crystal; space group; system; method; remark; result
ScHf4N5; R-3m; neutral N vacancy (site 2 of 3), 30-atom cell, from the pure elements; PBEsol; -; E_f 3.49 eV
tetragonal BaPdGeSi2; #107; point defect Pb_{Ge}, 1 in every 5 substituted; HSE06; -; electronic density of states near the Fermi level (within about 0.4 eV) 0.293 states/eV per atom
tetragonal Ni3Fe; #123; (110) surface, thickness t = 3.5 Å; r2SCAN; -; "electronic density of states near the Fermi level (within about 0.2 eV) 1.112 states/eV per atom; near-E_F spin polarization -74.75 %; maximum local spin moment 3.286 Bohr magnetons"
SnAs; -; (110)-oriented film, thickness ≈ 12 Å, Al substituted for the outermost Sn; PBEsol; doubtful; electronic density of states near the Fermi level (within about 0.2 eV) 0.413 states/eV per atom
hexagonal Ru5Rh; #187; neutral point defect v_{Ru} (site 1 of 3), 54-atom host supercell, Rh-rich regime; HSE06; doubtful: it includes the strain energy of another functional's geometry; E_f 3.20 eV
trigonal MgYAlGe2; #156; -; PBEsol; -; average volume per atom 21.3 A^3/atom
trigonal Ba3Hf2ZrO9; #164; neutral point defect v_{Ba} (site 1 of 2), 45-atom simulation cell, with respect to the elemental phases; r2SCAN; -; E_f 9.52 eV
Ta3Ag2; I4/mmm; (110) surface, 4.7 Å film; r2SCAN+SOC; -; work function 4.38 eV